First-principles data

gas-phase dissociative electron attachment e⁻ + Y(NH2)(NMe2)2 → Y(NMe2)2⁻ + NH2 by ωB97M-V//ωB97X-D3(BJ) (remark: not checked against measurements) => reaction threshold energy from thermochemistry at 0 K 3.46 eV
the reaction SiH3N(CH3)2* → SiH2N(CH3)2* + H* on Si-terminated Mo3Si(110) precovered with 3.7 N(CH3)2 per nm², 1.35 nm² cell by harmonic transition-state theory on rev-vdW-DF2 (remark: this method missed its lab check on clean surfaces' barriers; the layer rearranges into a higher form than its reference, and a lower one may exist; the search may have missed a lower arrangement of the layer; any barrier to entering the layer is left out; may be too fast, as any rise to the separated fragments isn't counted) => base-10 logarithm of the reaction probability per incident gas molecule at 300 °C, if not blocked by the layer 0.0